DFT results

PBEsol run on Ni2Cu5 [C2/m], +2.4% biaxial strain in the (001) plane finished: lattice parameter a = 8.473 Å, unit-cell parameter b = 2.556 Å, unit-cell parameter c = 7.245 Å, density ρ = 9.231 g/cc, mean nearest-neighbor separation = 2.468 Å, shortest Cu–neighbor distance in the first coordination shell = 2.465 Å
PBEsol run on Mo1 N4 W2 Zr1 [No. 10], -2% equibiaxial strain in (001) finished: lattice parameter a = 4.880 Å, unit-cell parameter b = 2.826 Å, unit-cell parameter c = 5.831 Å, density ρ = 12.62 g/cc, mean nearest-neighbor separation = 2.159 Å, shortest Zr–neighbor distance in the first coordination shell = 2.222 Å